First-principles data

LDA gives ZnLi3 (space group Pm-3m) (on the lattice of ZnAg3) (remark: without LO-TO splitting) a highest Γ-point phonon frequency of 417 1/cm.